Simulation summary

PBE0-D3(BJ)//ωB97X-D3(BJ) gives the post-reactive complex for AlH(CH3)2 + Zn(C2H5)2 → Al(C2H5)(CH3)2 + ZnH(C2H5) (ligand exchange, gas phase) (S = 0) (remark: not checked against measurements) an enthalpy at 298 K relative to the separated reactants of -93.9 kJ/mol.
PW6B95-D3(BJ)//ωB97X-D3(BJ) predicts that the post-reactive complex for Ga(CH3)3 + AlH3 → GaH(CH3)2 + AlH2(CH3) (ligand exchange, gas phase) (S = 0) (remark: not checked against measurements) has an enthalpy at 298 K relative to the separated reactants of -140.4 kJ/mol.
r2SCAN-D4//ωB97X-D3(BJ) gives an intermediate complex in the ligand exchange CuI + BH3 → CuH + BH2I in the gas phase (2S+1 = 1, bonds present: old and new, off-path structure) (remark: not checked against measurements) an enthalpy at 298 K relative to the separated reactants of -109.1 kJ/mol.
ωB97M-V//ωB97X-D3(BJ) predicts that the product complex of the gas-phase reaction Ru(C2H5)Cp(CO)2 + SiCl(OSiH3)3 → RuCpCl(CO)2 + Si(OSiH3)3(CH2CH3) (singlet; second reactant: a molecular model of a chloride; surface modeled: silica) (remark: not checked against measurements) has an enthalpy at 298 K relative to the separated reactants of -39.8 kJ/mol.
r2SCAN-D4//ωB97X-D3(BJ) gives the product complex of the gas-phase reaction Al(CH3CH(CH3)O)(CH3)2 + Si(OH)(NH2)3 → Al(OSi(NH2)3)(CH3)2 + CH3CH(CH3)OH (singlet; second reactant: a molecular model of a silanol on nitride; surface modeled: silicon nitride) (remark: not checked against measurements) an enthalpy at 298 K relative to the separated reactants of -154.1 kJ/mol.
PBE0-D3(BJ)//ωB97X-D3(BJ) predicts that the gas-phase complex formed by MoOF4 and B(OH)(OSiH3)2 before they react to give MoO(OB(OSiH3)2)F3 with loss of HF (singlet; second reactant: a molecular model of boron's hydroxyl; surface modeled: silica) (remark: not checked against measurements) has an enthalpy at 298 K relative to the separated reactants of -53.0 kJ/mol.
ωB97M-V//ωB97X-D3(BJ) predicts that the prereaction complex for gas-phase formation of Ga(HCOO)F2 and HF from GaF3 and HCOOH by protonolysis (S = 0) (remark: not checked against measurements) has an enthalpy at 298 K relative to the separated reactants of -144.7 kJ/mol.
PW6B95-D3(BJ)//ωB97X-D3(BJ) predicts that the prereaction complex for gas-phase formation of SiCl3NHN(CH3)2 and H2 from SiHCl3 and (CH3)2NNH2 by protonolysis (S = 0) (remark: not checked against measurements) has an enthalpy at 298 K relative to the separated reactants of -25.9 kJ/mol.
PBE0-D3(BJ)//ωB97X-D3(BJ) predicts that the reactant complex of the gas-phase oxidative addition MoHCp(CO)2 + NH3 → MoH2(NH2)Cp(CO)2 (S = 0) (remark: not checked against measurements) has an enthalpy at 298 K relative to the separated reactants of -127.8 kJ/mol.
ωB97M-V//ωB97X-D3(BJ) gives an intermediate of the gas-phase ligand exchange Ir(MeCp)(chd) + AlCl3 → Ir(chd)Cl + Al(MeCp)Cl2 (singlet, with both the old and the new bonds; chd: 1,3-cyclohexadiene) (remark: not checked against measurements) an enthalpy at 298 K relative to the separated reactants of -9.5 kJ/mol.
PBE0-D3(BJ)//ωB97X-D3(BJ) predicts that the reactant complex of the gas-phase insertion NbCl5 + SiCl2 → Nb(SiCl3)Cl4 (singlet) (remark: not checked against measurements) has an enthalpy at 298 K relative to the separated reactants of -52.2 kJ/mol.
ωB97M-V//ωB97X-D3(BJ) gives the reactant complex of the gas-phase reaction Hf(CH3O)3Cp + SiH(NH2)3 → HfH(CH3O)3 + Si(NH2)3(cyclo[CHCHCHCHCH]) (singlet; second reactant: a molecular model of a hydride on nitride; surface modeled: silicon nitride) (remark: not checked against measurements) an enthalpy at 298 K relative to the separated reactants of -43.8 kJ/mol.